Computed values

r2SCAN+rVV10 predicts that the ligand transfer F* + Al(C2H5)3 → C2H5* + AlF(C2H5)2, which hands C2H5 to a top Zr atom (originally bonded to 6 F) on β-ZrF4(100) (1.54 nm² cell) has a net Bader charge on the reacting Zr atom at the saddle point of 2.79 e, a net Bader charge on the reacting F atom at the saddle point of -0.80 e, a net Bader charge on the reacting Al atom at the saddle point of 2.41 e and a net Bader charge on the reacting C atom at the saddle point of -0.66 e.